formula, space group, system, method, remark, result
HZO (HfZrO₄), #7, "W–Ga defect pair (W_{Hf}–Ga_{Hf}), ordered alloy, lowest-energy configuration for each charge state", r2SCAN, the supercell may bias an open shell's anisotropy; not checked against measurements, lowest principal value of the elastic dipole (positive if it expands the crystal) (charge 0) -10.3 eV; middle principal value of the elastic dipole (positive if it expands the crystal) (charge 0) -8.6 eV; highest principal value of the elastic dipole (positive if it expands the crystal) (charge 0) -0.4 eV
monoclinic hafnium oxide, #14, "Ni at an interstitial site, ground-state configuration in each charge state", r2SCAN, not checked against measurements, lowest principal value of the elastic dipole (positive if it expands the crystal) (charge 0) 4.1 eV; middle principal value of the elastic dipole (positive if it expands the crystal) (charge 0) 5.6 eV; highest principal value of the elastic dipole (positive if it expands the crystal) (charge 0) 13.1 eV
zircon-type hafnium silicate, -, "Si–Al defect pair (Si_{Hf}–Al_{Si}), ground-state configuration in each charge state", DD-r2SCAN, the pair may not be bound; not checked against measurements, "lowest principal value of the elastic dipole (positive if it expands the crystal) (charge -3, Fermi level at the valence band top) 20.7 eV; middle principal value of the elastic dipole (positive if it expands the crystal) (charge -3, Fermi level at the valence band top) 25.3 eV; highest principal value of the elastic dipole (positive if it expands the crystal) (charge -3, Fermi level at the valence band top) 35.7 eV"
cubic Y2O3, Ia-3, "Be on Y's site next to a vacancy of Y, in the lowest form on its migration path", r2SCAN, the pair may not be bound; a rival form or path lies close; not checked against measurements, "lowest principal value of the elastic dipole (positive if it expands the crystal) (charge -4, Fermi level at the valence band top) -1.4 eV; middle principal value of the elastic dipole (positive if it expands the crystal) (charge -4, Fermi level at the valence band top) 4.4 eV; highest principal value of the elastic dipole (positive if it expands the crystal) (charge -4, Fermi level at the valence band top) 22.6 eV"